Computed values

rhombohedral Au₃K₃Sb₂ (R3̄m, no. 166), Au vacancy defect (VAu) by r2SCAN+rVV10 with HSE06 band edges -> unpaired electron number in the q = +1 state 0.00, unpaired electron number in the q = 0 state 1, unpaired electron number in the q = -1 state 0.00
monoclinic C₃N₆Y₂ (C2/m, no. 12), Zr atom occupying an Y lattice site (ZrY) by r2SCAN with HSE06 band edges (remark: further charges may be stable) -> unpaired electron number in the q = +1 state 0.00, unpaired electron number in the q = 0 state 1
GaAlP2 (R3m), P on Al's site by r2SCAN with HSE06 band edges -> unpaired electron number in the q = +2 state 0.00, unpaired electron number in the q = +1 state 1, unpaired electron number in the q = 0 state 0.00, unpaired electron number in the q = -1 state 1
monoclinic As₂Ba₃O₁₆P₄ (C2/c, no. 15), K atom occupying a Ba lattice site (KBa), on the 8f position with (x, y, z) = (0.21, 0.07, 0.77) by r2SCAN with HSE06 band edges (remark: further charges may be stable) -> unpaired electron number in the q = 0 state 1, unpaired electron number in the q = -1 state 0.00